crystal	case	method	remark	result
dried amorphous SiO2, with strained, exposed Si and 1.4 free OH per nm²	C atom (in C4H10Ga; bonded to 3 H and C; one of 2 alike) of reacted GaEt3 (split into C4H10Ga (on O) and C2H5 (on Si)), coverage 0.69 per nm²	HSE06 ΔSCF on r²SCAN+rVV10 geometries	not checked against measurements; one small patch, and a learned potential made the glass; the surface is metastable, as it has a lower form; other products may be lower	core-level C 1s binding-energy shift (relative to C bonded to 3 H and C in gaseous GaEt3) -0.07 eV
GaMe3 adsorbed on Ru(0001), with a quarter layer of O in hcp hollows (2×2)	molecularly adsorbed at 0.99 per nm²	rev-vdW-DF2	not checked against measurements; at best metastable, as a reacted form is lower in r2SCAN+rVV10	adsorption energy (negative if bound) -0.99 eV
amorphous InGaZnO₄ generated with a cooling rate of 270 K/ps	Zn atom (bonded to 4 O at 1.89 to 2.08 Å), quenched, defect-free, sample ID 6	r²SCAN with semicore states	such values missed their lab check; a learned potential made the glass; the sign means little, as η is near 1	quadrupole coupling C_Q of ⁶⁷Zn 35.9 MHz
monoclinic HfO₂	interstitial iron (Feᵢ) diffusion, path: the lowest for long-range travel within one plane, charge 0	r²SCAN	the supercell may bias an open shell's anisotropy; not checked against measurements	slope of the migration barrier with tensile biaxial strain in the (001) plane -157 meV/%; slope of the migration barrier with tensile strain under uniaxial stress along [100] -20 meV/%